DFT results

[harmonic transition-state theory on r²SCAN+rVV10//rev-vdW-DF2] the reaction CH3NCH2* → CH2NCH2* + H* on Mo/N-terminated β-Mo2N(001) (remark: the same calculation in rev-vdW-DF2 missed its lab check on barriers): 200 °C forward rate constant, log10(k/s⁻¹) = 7.0, 300 °C forward rate constant, log10(k/s⁻¹) = 7.9, 400 °C forward rate constant, log10(k/s⁻¹) = 8.7, log10 of the probability of reaction per surface impingement from the gas at 300 °C = 0.0